compound & space group & method & e-ph coupling constant & electronic mean free path ℓ at 300 K [nm] \\
\hline
tantalum digermanide & Fddd, orthorhombic & DFT (PBEsol) & 0.609 & 5.184 \\